As2TaW (Pmm2), (100)-plane biaxial strain: -2.4% by r2SCAN meta-GGA -> mean atomic volume 16.3 Å3/atom
AlTi (P4/nmm), -1.5% [100] uniaxial strain by r2SCAN meta-GGA -> mean atomic volume 16.2 Å3/atom